First-principles data

Ga2AlSb3 (space group I-4m2), antimony self-interstitial (Sb_i) by r2SCAN+rVV10 with HSE06 band edges -> ε(-1/0) − E_v 0.77 eV, E_c − ε(-1/0) 0.41 eV